Computed values

Q: What does r2SCAN ΔSCF on r2SCAN+rVV10 geometries give for an N atom (in C4H12N2Ti; bonded to 2 C and Ti; accepting an H bond from O; one of 2 alike) of the adsorbed product of the step O-H* + O-Ti(NMe2)3* → (O)2Ti(NMe2)2* + HNMe2 (earlier: Ti(NMe2)4 binds at O-H and loses NMe2 as HNMe2) on (0001) face of hexagonal-phase La2O3 after hydroxylation, with OH at an areal density of 10.0 nm⁻² (adsorbate coverage of 0.83 per nm²) (remark: not checked against measurements; one of several forms of this termination; the surface is metastable, as it has a lower form; the product may have lower forms)?
A: The initial-state part of the N 1s shift (relative to N bonded to 2 C and Ti in gaseous Ti(NMe2)4) is -0.59 eV.

Task: estimate the r2SCAN+rVV10 result for the etch step (*Ge)GeBr3 + HF(g) + H2O(g) → *GeH + GeBr3F(g) + H2O(g) (HF breaking the last Ge-Ge back bond, with H2O as the proton's relay) on Ge(111) with a monolayer of H (one on each outermost Ge atom) (1.25 nm² surface cell).
Answer: Ge-F distance at the transition state (a bond that the reaction forms) 1.86 Å, O-H distance at the transition state (a bond that the reaction forms) 0.99 Å, Ge-H distance at the transition state (a bond that the reaction forms) 1.88 Å, scissile F–H bond length in the transition structure 1.73 angstrom, scissile O–H bond length in the transition structure 1.38 angstrom and scissile Ge–Ge bond length in the transition-state geometry 2.92 angstrom

Q: What does r2SCAN on r2SCAN+rVV10 geometries give for HfS2 (P-3m1) with As on 2.08% of the S sites (6.2×10²⁰ cm⁻³) (bulk layered crystal, periodic array of neutral dopants, at the undoped r2SCAN+rVV10 lattice, no spin-orbit coupling) (remark: not checked against measurements; the valence band edge is ill-defined)?
A: The mean energy of the majority-spin As p level in the valence band (above the valence band edge) is -0.09 eV, the bottom of the majority-spin As p level in the valence band (above the valence band edge) is -0.30 eV, the top of the majority-spin As p level in the valence band (above the valence band edge) is -0.020 eV, the filling of the majority-spin As p level in the valence band is 100 % and the share on As of the majority-spin As p level in the valence band is 27 %.

Q: What does r2SCAN+rVV10 give for the band of the C-C stretch of CH3 bonded to C (mixed with the N-C stretch of CH3 bonded to N; the higher in wavenumber of 2 such; one mode per cell) at the reacting site before the step (O)2Hf(NEtMe)2* + H2O → (O)2Hf(NEtMe)(OH)* + HNEtMe (earlier: Hf(NEtMe)4 binds at O-H and loses NEtMe as HNEtMe, then the grafted group loses NEtMe as HNEtMe to another O-H) on a-SiO2 (4.1 OH/nm²) (cell area 1.5 nm²) (remark: such values missed their lab check in r2SCAN+rVV10; one small patch, and a learned potential made the glass)?
A: The harmonic frequency ω is 1047 cm^-1.

Task: estimate the r2SCAN+rVV10 result for an isolated cobalt adatom on the (111) surface of aluminum subjected to 1.5% tensile biaxial strain (remark: functionals disagree on its spin).
Answer: nearest-neighbor Al distance at the saddle point of the minimum-barrier hop 2.40 angstrom, vertical distance above the clean surface's outermost atom at the saddle of the minimum-barrier hop 1.69 angstrom, Bader charge at the saddle point for the most favorable hop -1.18 e and absolute Hirshfeld spin moment of the adatom at the saddle point of the easiest hop 1.97 Bohr magnetons

Task: estimate the DFT-r2SCAN result for H_i defect in amorphous In-Ge oxide, cation ratio In:Ge = 5:1 (E_F at CBM, ½H2 as reference state, 155-atom structure no. 6) (remark: a learned potential made the glass; the activation energy is too high, to judge by measurements on In-Ga-Zn oxides).
Answer: E_f + E_m (lowest formation energy, long-range migration barrier), q = +1 -0.44 eV

Task: estimate the DFT-r2SCAN result for the Ge-N pair (Ge_Ga–N_O) in β-gallia (C2/m) (minimum-energy configuration at every charge state) (remark: the pair may not be bound; not checked against measurements).
Answer: P_min (q = +2, E_F at VBM), lowest principal value of the elastic dipole tensor P_ij (P > 0 for expansion) -7.2 eV, middle eigenvalue of the elastic dipole tensor, charge state +2, E_F at the valence band maximum (positive for lattice expansion) 3.6 eV and largest elastic dipole eigenvalue at charge +2, Fermi energy at the valence-band maximum (positive if the lattice expands) 6.5 eV

Q: What does DFT-r2SCAN give for Ru interfacial diffusion along the coincidence boundary between Rh(111) and 3C-SiC(111) terminated by Si (4:3 coincidence cell, rotation angle 30°, SiC strained by 0.7% and 0.7%) (remark: this method missed its lab check; an idealized interface; not relaxed in its magnetic state)?
A: The segregation energy referenced to the solute's lowest-energy site in bulk Rh (negative values favor segregation) is 0.00 eV.

Task: estimate the DFT-r2SCAN result for P substituting for Ti at the coincidence interface of C54 TiSi2(001) with bcc Ta(110) (substituting on the most compressed Ti site, one solute atom per 1.18 nm², matched at 6:15 surface cells, rotated by 10.7°, Ta strained by 1.6% and 0.2%, with a the shortest axis and c the longest) (remark: not checked against measurements; an idealized interface, with no sites tried inside the Ta).
Answer: impurity segregation energy with respect to a substitutional lattice site in bulk TiSi2 (negative if bound) -1.37 eV

Task: estimate the transition-state theory on r2SCAN+rVV10 result for the etch step *PH + HCl(g) → Cl (on 2 In) + *PH-H (HCl splitting its H-Cl bond) on InP(100)-(2×2) with P–P dimers on top, one H per dimer (1.39 nm² surface cell) (remark: not checked against measurements).
Answer: log10 of the pseudo-first-order rate constant in s⁻¹ per free site, from the gas at 1 Torr and 25 °C -0.1, log10 of the pseudo-first-order rate constant in s⁻¹ per free site, from the gas at 1 Torr and 250 °C 1.2, log10 of the pseudo-first-order rate constant in s⁻¹ per free site, from the gas at 1 Torr and 600 °C 2.1, log10 k (k in s⁻¹) at 25 °C, starting from the adsorbed state 2.8, log10 k (k in s⁻¹) at 250 °C, starting from the adsorbed state 6.9 and log10 k (k in s⁻¹) at 600 °C, starting from the adsorbed state 9.1

Q: What does ωB97X-D3(BJ) give for the reactant complex of the gas-phase ligand exchange SiH2F2 + AlH3 → SiH3F + AlH2F (singlet)?
A: The entropy difference ΔS vs. free reactants (298 K, 1 bar) is -134.0 J/(mol K) and the net charge of the first reactant fragment from Hirshfeld population analysis is 0.11 e.

Q: What does HSE06 on r2SCAN geometries give for an O atom (bonded to 1 In and 3 Zn; 3.04 Å from the defect) at interstitial H (charge +1; as a hydroxyl; nearest metals Zn at 2.3 Å, Zn at 2.5 Å, Zn at 2.5 Å, In at 2.6 Å and Zn at 2.7 Å) in amorphous oxide of In and Zn in the atomic ratio 1:2 (remark: such values missed their lab check; a learned potential made the glass)?
A: The ¹⁷O QCC (C_Q) is -2.57 MHz.

Task: estimate the r2SCAN on HSE06 geometries result for the F-N pair (F_O–N_O) in hafnium zirconate (HfZrO4) (Pc) (polar orthorhombic phase, Hf and Zr in alternate (001) planes, charge +1, spin 1/2, on the O site with 1 Hf and 2 Zr at a mean 2.11 Å and the O site with 2 Hf and 1 Zr at a mean 2.11 Å, about C1 symmetry, nucleus: Hf with 1 N at 2.11 Å and 6 O at 2.12 to 2.23 Å, 2.11 Å from the atom with the most spin) (remark: this charge is never the stable one).
Answer: net spin within the atom's Voronoi cell -0.005 electrons

Task: estimate the optB88-vdW//rev-vdW-DF2 result for the reaction HCOOH* → COOH* + H* on Ru(0001) precovered with 2.0 CH2CHCHCH2 per nm² (1.02 nm² cell) (remark: the same calculation in rev-vdW-DF2 missed its lab check on clean surfaces' barriers; any barrier to entering the layer is left out).
Answer: E_TS − E(gas-phase reactant) -0.57 eV

Task: estimate the PBEsol on HSE06 geometries result for the Si-vacancy pair (Si_Al–V_N) in aluminium nitride (AlN) (charge +1, spin 1/2, about Cs symmetry, nucleus: N with 4 Al at 1.88 to 1.90 Å, 4.88 Å from the atom with the most spin, mean of 2 alike).
Answer: isotropic part of the nitrogen-14 hyperfine tensor 12.8 MHz, ¹⁴N anisotropic hyperfine constant b (A∥ = a + 2b) 1.87 MHz, ¹⁴N quadrupole coupling constant e²qQ/h 0.13 MHz and net spin within the atom's Voronoi cell 0.041 electrons

Task: estimate the DFT-r2SCAN result for Be diffusion by exchange with a vacancy in tantalum heminitride (Ta2N) (P-31m) (Ta-site substitutional–vacancy pair, vacancy also on the Ta site) (remark: not checked against measurements; activation energies built on it missed their lab check).
Answer: migration energy in the (001) plane 3.24 eV, upper limit on the migration energy for diffusion in all three dimensions 3.60 eV and peak energy of the highest impurity–vacancy exchange step, measured from the most strongly bound impurity–vacancy pair 3.24 eV

Q: What does ωB97M-V/SMD//B3LYP-D4 with 12 explicit outer waters give for the aqueous [Sb(C4H4O6)(OH)4]⁻ ion (octahedral, singlet, ligand bound by 1 alcohol O and 1 carboxyl O, protonated at alcohol O and carboxyl O; ligand, in any protonation state: L-tartrate)?
A: The net intrinsic atomic orbital charge of the outer-sphere water molecules is -0.12 e.

Q: What does r2SCAN with HSE06 band edges give for Mg-site Pd (Pd_Mg) in Zn7MgSe8 (F-43m) (alloy with an ordered atomic arrangement) (remark: such peaks were too low in GaN)?
A: The E_em (radiative h⁺ capture, initial charge -1) is 1.34 eV.

Task: estimate the r2SCAN+rVV10 result for the band of the rock of CH3 bonded to Si (mixed with the antisymmetric Si-C stretch of CH3 bonded to Si; the 2nd highest in wavenumber of 3 such; 2 modes per cell) at the reacting site after the step N-H* + SiMe3(NMe2) → N-SiMe3* + HNMe2 on (NH2 + H)/Si(100)-(2×1) with one pair on every dimer and all pairs oriented alike along the row (cell area 1.2 nm²) (remark: not checked against measurements; the product may have lower forms).
Answer: absolute IR intensity A per cell (E-field perpendicular to the surface) 6.9 km/mol

Task: estimate the DD-PBE0 on HSE06 geometries result for the Cd-Si pair (Cd_Ga–Si_Ga) in gallium mononitride (GaN) (charge +1, spin 1/2, about C1 symmetry, nucleus: Si with 4 N at 1.74 to 1.80 Å, part of the defect, 3.92 Å from the atom with the most spin).
Answer: net spin within the atom's Voronoi cell 0.000 electrons

Q: What does DFT-r2SCAN give for S bound to the W vacancy in tungsten mononitride (WN) (Pm-3m) (S surrounded by 3 W and 3 N, with matrix N pushed off the regular sites)?
A: The energy quantum of the softest of the three localised sulfur vibrations with the host held fixed is 27 meV, the intermediate ħω of the three localized S modes in a rigid host lattice is 44 meV and the highest vibrational mode energy ħω of S (host atoms fixed) is 69 meV.

Q: What does r2SCAN+rVV10 give for the band of the symmetric Mo-O stretch of O bonded to In and Mo (one mode per cell) at the reacting site after the step O-H* + MoO2Cl2 → O-MoO2Cl* + HCl on hydroxylated (111) facet of bixbyite-structured In2O3 with 3.4 bridged OH groups/nm² (cell area 1.8 nm²) (remark: the product may have lower forms)?
A: The d_avg of the bonds involved in the stretching mode is 1.728 angstrom and the longitudinal interatomic force constant (Cartesian IFC) of the bond is 40.7 eV/Å².

Q: What does r2SCAN + one-dimensional multiphonon theory with HSE06 coupling give for a Ga monovacancy (V_Ga) in gallium monophosphide (GaP) (N↑ − N↓ equivalent to 2 μB at q = -1 and 1 μB at q = -2) (remark: the carrier changes its orbital on the way; from an extrapolated curve; other routes probably dominate; such values missed their lab check badly, and real capture can be far faster)?
A: The direct NMP hole capture cross section, 300 K, charge state -2 is 6.7e-19 cm².

Task: estimate the r2SCAN+rVV10 result for a single Ag adatom on monolayer 1T-PtS2 (remark: may depend on the cell and k-mesh).
Answer: closest S separation at the energetically most favourable adsorption site 2.60 angstrom, adsorption height at the most stable site, measured from the clean surface's topmost atom 1.73 angstrom, q_Bader at the most stable adsorption site 0.44 e and abs(m_s) of the adatom from Hirshfeld partitioning, lowest-energy adsorption site 0.08 Bohr magnetons

Task: estimate the DFT-r2SCAN result for Se-doped GaSb (F-43m, 5.5×10²⁰ cm⁻³, 3.12% of Sb sites substituted) (periodically repeated neutral impurities, r2SCAN+rVV10 lattice of the pure host) (remark: not checked against measurements).
Answer: change in the Fermi level's height above the CBM on including SOC (rigid bands of the undoped host filled with as many electrons) -0.003 eV

Q: What does LAK on r2SCAN geometries give for a Zn atom (bonded to 3 O; to 4 O without the defect; 2.50 Å from the defect) at an O vacancy holding one H (charge +1; as H on metal; the missing O was bonded to 1 In and 3 Zn; nearest metals Zn at 1.8 Å, Zn at 2.0 Å, In at 2.4 Å, Zn at 2.5 Å and Zn at 3.0 Å) in amorphous oxide of In and Zn in the atomic ratio 1:3 (remark: such values missed their lab check; a learned potential made the glass)?
A: The C_Q(⁶⁷Zn) is 45.1 MHz.

Q: What does DD-RSH-CAM give for an interstitial C atom (C_i) in cubic scandium(III) oxide (Ia-3) (remark: a lower state may be missing; the host's gap may be too wide; this method missed its lab check)?
A: The (-1/-2) level relative to the valence band maximum is 5.49 eV and the (-1/-2) level's depth below the conduction band minimum is 1.78 eV.

Q: What does r2SCAN+rVV10 give for a C atom (in a molecule with no bond to the surface; bonded to 3 H and C; one of 2 alike) of intact adsorbed Ru(EtCp)2 on hydroxylated monoclinic HfO2(-111), with 2.3 terminal OH and 2.3 bridging OH per nm² (coverage 0.76 per nm²)?
A: The C–H bond length is 1.09 angstrom, the r(C-C) is 1.53 angstrom and the height above the topmost non-hydrogen atom of the adsorbate-free surface is 2.0 angstrom.

Q: What does DFT-r2SCAN give for a Zn atom (bonded to 4 O; 3.79 Å from the defect) at interstitial H (charge +1; as a hydroxyl; nearest metals Zn at 2.2 Å, Ga at 2.3 Å, Zn at 2.4 Å, Zn at 2.6 Å and Ga at 2.6 Å) in amorphous oxide of Ga and Zn in the atomic ratio 1:1 (remark: not checked against measurements; a learned potential made the glass; without the cell's charged background, about 0.2 eV higher per unit of positive charge; with the core hole its sign may differ)?
A: The initial-state Zn 1s core-level binding energy shift relative to the Zn average in the defect-free film is 0.10 eV and the initial-state ΔBE(Zn 1s) vs. the same atom without the defect is 0.15 eV.

Q: What does r2SCAN+rVV10 give for Rh(111) + 12.1 N/nm² (adsorbed on the bare surface) (0.75 nm² surface cell) (remark: a rebuilt layer, which a real surface needn't reach; r2SCAN+rVV10's magnetism here may be an artefact)?
A: The no. of broken back bonds (whole cell) is 15.

Task: estimate the DFT-r2SCAN result for the (001) facet of titanium digermanide (TiGe2) (Fddd) (C54 structure, axes b < a < c, 17.5 Å slab, cut between atomic planes 2.19 Å apart, with Ti and Ge outermost on both sides, reconstructed in a cell of 5.04 × 8.63 Å, for the outermost Ge atom) (remark: the slab may have begun to change phase, so it may depend on the thickness).
Answer: q_Bader -0.78 e and minimum Ge-Ge distance 2.404 angstrom

Q: What does rev-vdW-DF2 give for HfH(NH2)CpCl2 adsorbed on Hf/N-terminated HfN(100)?
A: The longest intra-adsorbate C-C bond length is 1.42 angstrom, the longest Hf–Cl bond in the adsorbed species is 2.65 angstrom, the hafnium–hydrogen bond length in the adsorbate is 1.93 angstrom and the hafnium–nitrogen bond length in the adsorbate is 2.23 angstrom.